DFT results

With HSE06, we obtain for PbSeO3 in P21/m a computed direct gap Eg^dir of 4.01 eV. As measured, PbSeO3 (P21/m) has a band gap of 3.17 eV.
With r2SCAN, for the best-conducting or the mean polarisation, we obtain for BaSr3Pd in Pm-3m a lowest plasmon energy for the electric field along the most conductive direction or averaged over directions of 4.95 eV.
With r2SCAN+rVV10, we obtain for Sn3O4 in P21/c a maximum eigenvalue of the hole effective-mass tensor of 2.11 m0, a separation ΔE between the top valence band and the next lower band at the hole band edge of 0.17 eV, a minimum energy separation to the next conduction band for states near the CBM of 0.52 eV, a minimum energy spacing between the highest and second-highest valence bands near the band edge of 0.00 eV and an averaged effective mass of the heavier carrier type (electron or hole) of 1.59 m0.
With r2SCAN, from the optical spectrum, we obtain for silicon hexaboride (SiB6) in R-3m a free-carrier plasma energy of 3.12 eV.
With HSE06, we obtain for NiGe3P4 in I-42m a computed direct gap Eg^dir of 0.62 eV.
Calculations on KAg2PS4 in I-42m with DD-r2SCANH with spin-orbit coupling yield a DD-r2SCANH minimum direct gap minus fundamental gap of 0.32 eV.
With r2SCAN, we obtain for LaNiAsN in P-6m2 (remark: the magnetic order is undecided) a total magnetic moment per atom of 0.20 Bohr magnetons per atom.
With r2SCAN, we obtain for Mn2FeCoNi in Cmcm a highest magnetic moment on any atom of 3.64 μ_B, a Js of 0.00 T, a magnitude of the spin polarization at the Fermi level of 0.0 % and a min(E_non-FM) − EFM of -79 meV per magnetic atom.
Calculations on PdBe4Zn in F-43m with PBEsol yield a bulk resistivity at room temperature of 11.8 micro-ohm cm.
Calculations on LaTiSbO6 in P312 with DD-r2SCANH with spin-orbit coupling yield a computed band gap Eg of 5.64 eV.
Calculations on Ca3Sn4Te7 in R-3m (nonmagnetic calculation) with r2SCAN+rVV10 yield a volume per atom of 32.3 Å^3/atom.
With r2SCAN, we obtain for BaHoNi2O5 in P4/mmm a formation energy per atom of -2.34 eV atom⁻¹.